Simulation summary

rev-vdW-DF2 run on step BH3* + Br* → BH2* + HBr* on Mo(110) with a preadsorbed Br coverage of 6.2 nm⁻², 1.12 nm² surface supercell (remark: this method missed its lab check on clean surfaces' barriers; the barrier may be too high, as the path starts above the reactants' lowest state) finished: activation barrier with respect to the separately adsorbed reactants = 2.67 eV, reverse activation energy relative to the separately adsorbed products = 0.74 eV